DFT results

crystal & space group & case & theory & remark & result \\
\hline
Si$_{0.25}$Ge$_{0.75}$(001)(2×1) with chemisorbed H on all spectator sites & - & band of the umbrella of SiH3 bonded to Si (2 modes per cell) at the reacting site after the step Si2H6(g) → SiH3* + SiH3* (at the two atoms of one dimer (bare Si and bare Si)), supercell cross-section 2.5 nm² & rev-vdW-DF2 & the product may have lower forms & ω$_{harm}$ (intensity-weighted mean) 827 cm⁻¹ \\
amorphous InGaZnO_x (In/Ga/Zn molar ratio 2/2/1) & - & O atom (bonded to 1 In, 1 Ga and 2 Zn; 3.29 Å from the defect) at interstitial H (charge -1; as a hydroxyl; nearest metals Zn at 2.5 Å, Ga at 2.5 Å, In at 2.8 Å, Zn at 2.8 Å and In at 3.0 Å) & HSE06 on r2SCAN geometries & such values missed their lab check; a learned potential made the glass; metals trap two of the electrons, and in HSE06 such forms are almost never as stable as charge +1 & nuclear quadrupole coupling constant C_Q of ¹⁷O -3.40 MHz \\
Ir(acac)(CO) + CH$_3$CH$_2$I → Ir(C$_2$H$_5$)(acac)I(CO) (gas-phase oxidative addition) & - & acac: acetylacetonate & transition-state theory with Eckart tunneling on ωB97M-V//ωB97X-D3(BJ) & this method missed its lab check on rates; overstated, as the saddle lies below the reactants; may be far slower at low pressure; backside and radical paths weren't searched & log10 of the reaction efficiency k/k$_{coll}$ at 100 °C in the high-pressure limit -0.1; log10 of the reaction efficiency k/k$_{coll}$ at 200 °C in the high-pressure limit -0.8; log10 of the reaction efficiency k/k$_{coll}$ at 300 °C in the high-pressure limit -1.6; log10 of the reaction efficiency k/k$_{coll}$ at 400 °C in the high-pressure limit -2.3 \\
α-Al2O3 & R-3c & La on Al's site, charge +2, spin 1, about C1 symmetry, nucleus: O with 3 Al at 1.87 to 1.95 Å, 1 O at 2.12 Å and 1 La at 2.22 Å, 2.12 Å from the atom with the most spin & DFT-HSE06 & - & PAW-sphere p spin population of the atom 0.287 electrons \\
Σ59 (7$\bar{1}$3)[11$\bar{2}$] symmetric tilt CSL boundary in Au (fcc) & - & - & DFT-r2SCAN & a lower structure may exist & radius of the largest interstitial hole, to the nearest nucleus 2.27 Å \\
elementary step CHNH* + * → CH* + NH* on Co(0001) & - & - & harmonic transition-state theory on r2SCAN+rVV10//rev-vdW-DF2 & the same calculation in rev-vdW-DF2 missed its lab check on barriers; the saddle has no imaginary mode on a rigid slab & log10 of the forward rate constant in s⁻¹ at 200 °C 2.4; log10 of the forward rate constant in s⁻¹ at 300 °C 4.3; log10 of the forward rate constant in s⁻¹ at 400 °C 5.6; log10 of the reverse rate constant in s⁻¹ at 300 °C, per site at unit coverages 4.2 \\
P42/nmc tetragonal ZrO$_2$, In on 6.25% of cation sites, compensating O vacancies on 1.56% of O sites & - & coherent with the (001) plane of the polar phase at 0% biaxial strain, in its own most stable orientation, one SQS supercell (Zr$_{30}$In$_2$O$_{63}$) & DFT-r2SCAN & not checked against measurements & mean optical dielectric constant 5.00 \\
complexation reaction [VO(OH)$_3$] + HF ⇌ [VOF(OH)$_2$] + H$_2$O in aqueous medium & - & - & r2SCAN-D4/SMD//B3LYP-D4 with 12 explicit outer waters & not checked against measurements, and ωB97M-V/SMD's mean absolute error on binding constants is 1.8 log units; a species often fell apart among outer waters & base-10 logarithm of the equilibrium constant at 25 °C 1.2 \\
scandium trialuminide (Al$_3$Sc) & Pm$\bar{3}$m, cubic & freestanding 1.89 nm thick membrane with (111) surface orientation, made, slab of 8 atomic layers, ordered N adlayer (3.5 atoms/nm²) on the top surface & RPBE on rescaled r2SCAN geometries & this method missed its lab check on elements' work functions & WF (avg. of top and bottom faces) 4.38 eV \\
H-capped silicon (100)-(2×1) surface, one H on each atom of the dimers & - & reaction [C4H9O3P]H* + HfCl4 → [C4H9O3P]HfCl3* + HCl at a full inhibitor layer of butylphosphonic acid (bound by BuPO3H2 + H* → PC4H10O3* + H2; 5.1 per nm²), simulation cell cross-section 1.18 nm² & r2SCAN+rVV10 & not checked against measurements; a chelated product may be lower & E(separated products) − E(separated reactants) 2.04 eV \\
gaseous SnCl2(OMe) & - & name: dichloro(methoxo)tin & binary-encounter-Bethe (BEB) theory on Hartree-Fock orbitals with an ωB97M-V threshold & not checked against measurements & total electron-impact ionization cross section Q$_{ion}$(70 eV) 13.5 Å²; total electron-impact ionization cross section Q$_{ion}$(100 eV) 13.1 Å²; total electron-impact ionization cross section Q$_{ion}$(200 eV) 10.3 Å²; total electron-impact ionization cross section Q$_{ion}$(500 eV) 6.00 Å²; total electron-impact ionization cross section Q$_{ion}$(1000 eV) 3.62 Å² \\
clean platinum (111) surface & - & reaction RuCpEt(CO)2 → Ru(C5H5)Et(CO)* + CO* (RuCpEt(CO)2 = dicarbonyl(cyclopentadienyl)(ethyl)ruthenium), simulation cell cross-section 1.07 nm² & RPBE//r2SCAN+rVV10 & not checked against measurements; its electronic state is in doubt & reaction energy from the separated reactants to the adsorbed products, with the surface annealed -0.35 eV \\
aqueous half-reaction [Co(H2O)6]³⁺ + e⁻ ⇌ [Co(H2O)6]²⁺ & - & - & PBE0-D3(BJ)/SMD//B3LYP-D4 with no outer waters and a literature proton hydration energy & the same calculation in ωB97M-V/SMD missed its lab check; the method's mean absolute error on like measurements is 0.38 V & standard reduction potential vs. SHE 2.93 V \\
perovskite SrHfO3 with 2 Sc for Hf and 1 O vacancy in 8 formula units & - & lowest arrangement found, stress-free, space group Pm, pseudocubic axes a ≤ b ≤ c, single domain at 0 K and fixed strain & DFT (LDA) & the same calculation in r2SCAN+rVV10 missed its lab check & lowest principal static dielectric constant 22.2; intermediate principal static dielectric constant 26.4; static dielectric constant κ along the highest-permittivity principal axis 26.8 \\
Na$_2$HgPb & Cmcm, orthorhombic & r2SCAN-relaxed structure, c < b < a & HSE06 + Boltzmann transport with a constant mean free path & the same calculation in r2SCAN missed its lab check; a component's sign depends on the scattering that is assumed; so anisotropic that a polycrystal's value can lie far from the mean & ordinary Hall coefficient for B ∥ a and ω$_{cτ}$ ≪ 1 at 295 K (R$_H$ < 0 for electrons) 10.9 ×10⁻¹⁰ m³/C; ordinary Hall effect (OHE) coefficient in a weak b-axis magnetic field at 295 K (negative for electrons) 90.5 ×10⁻¹⁰ m³/C; low-field ordinary Hall coeff. (295 K, B ∥ c, n-type negative) 83.2 ×10⁻¹⁰ m³/C; direction-averaged ordinary low-field Hall coefficient R$_H$ at 295 K (negative for electrons) 61.5 ×10⁻¹⁰ m³/C \\
the aqueous equilibrium [Au(H2O)2]⁺ ⇌ [Au(OH)(H2O)] + H⁺ & - & - & r2SCAN-D4/SMD//B3LYP-D4 with 12 explicit outer waters & the same calculation in ωB97M-V/SMD missed its lab check; the method's mean absolute error on like measurements is 2.6 log units & pK_a at 25 °C 2.5 \\